First-principles data

r2SCAN gives C4Nb4Ti (#5) a computed band gap of 0.00 eV. r2SCAN gives Ac3Cu(023) surface (#63) (remark: perhaps lowered by a distortion) a surface energy γ of 0.67 J m-2. G0W0 from r2SCAN (with r2SCAN's spin-orbit coupling added) gives Ba3O9W2 (#167) a computed difference between the direct and fundamental band gaps (G0W0+SOC) of 0.04 eV. r2SCAN+U gives an oxygen self-interstitial (O_i) in manganese(II) orthosilicate olivine a single-atom oxygen binding energy in the host of 0.03 eV and a relaxation volume Ω_rel of an interstitial oxygen atom of 0.5 Å³.